According to DFT-r2SCAN, a substitutional titanium impurity at the gallium site (TiGa) (site 1 of 4) in InGa$_4$AlP$_6$ (P3m1) (1 in every 12 substituted) has a unit-cell edge length a of 3.906 Å, a length of lattice vector c of 19.35 Å, a doped-site bond distance d$_{avg}$, averaged over the 4 nearest neighbours of 2.422 Å and a relative variation of the volume per atom of 1.001 %.

At the DFT-PBE level, Li2HfN2 (P-3m1) shows a unit-cell edge length a of 3.256 Å, a length of lattice vector c of 5.464 Å, a density ρ of 7.296 g/cm^3, a ⟨d$_{NN}$⟩ of 2.107 Å and a shortest interatomic contact of 2.075 Å. When it is measured, a = 3.253, c = 5.457 Å (hexagonal).